{"compound": "Pd6Sb2P(10-10) surface", "space_group": "P-62m, #189", "system": "thickness t = 12.0 Å", "method": "PBEsol", "γ_surf [J m-2]": 0.82}